Computed values

Within HSEsol, the (100) surface of LuVO3 [Pnma] (11.1 Å film) (remark: doubtful: this k-mesh is coarse for a metal) is found to have an electron affinity of 2.56 eV. a (010)-oriented SrAuSbTe3 surface [P21/m, monoclinic] (slab thickness = 4.4 Å) was studied in mTASK, where its electron affinity equals 3.60 eV. a (010)-oriented Sc2Ga3AlN6 surface [Cmmm, orthorhombic] (slab thickness = 6.4 Å) was studied in sX-LDA, where its electron affinity equals 3.56 eV. A sheet of InGa3Se3S [Pm, monoclinic] (number of layers: 1) was studied in PBEsol+D3(BJ), where its electron affinity equals 4.13 eV. Within r2SCAN+rVV10, a sheet of PbMn2Br6 is found to have an electron affinity of 3.70 eV. Within MS2, a (11-20)-oriented BaTiSe3 surface [P3m1, trigonal] (slab thickness = 9.0 Å) is found to have an electron affinity of 3.03 eV. A Br substitutional on I (BrI) in a sheet of NbO2I (12.5% Br-doped) was studied in r2SCAN meta-GGA (remark: doubtful), where its electron affinity equals 4.87 eV. A sheet of CoSI [C2/m, monoclinic] (2-layer) was studied in DFT-LDA, where its electron affinity equals 4.86 eV.